Simulation summary

At the HSE06 level, Sn6NO (space group R-3) shows a density of states within about 0.2 eV of the Fermi level of 0.493 states/eV per atom.